mBEEF predicts that hexagonal Zr4N2AsSb (P-6m2, hexagonal) has a formation energy of -1.3 eV per atom. BLYP predicts that Y2NiZnSi2 (Pmm2) (remark: doubtful: it includes the strain energy of another functional's geometry) has a formation energy of -0.7 eV per atom. LDA predicts that Sr2IrGaN (P4/mmm) has a formation energy of -0.7 eV per atom. PET-OMAD-S (machine-learned potential) predicts that tetragonal Ta4Ti3HfGe4 (I4mm, tetragonal) has a formation energy of -0.5 eV per atom. PET-OMat-S (machine-learned potential) gives hexagonal Sn2Rh3Sr (P6mm, hexagonal) a formation energy of -0.6 eV per atom. LDA gives tetragonal ordered Hf0.2Zr0.8 (I4/m, tetragonal) a formation energy of 0.0 eV per atom. optB88-vdW gives trigonal RhAgRb2H6 (P-3m1, trigonal) a formation energy of -0.3 eV per atom. PBEsol gives Ba4ZrSnO8 (Cmmm) a formation energy of -2.9 eV per atom.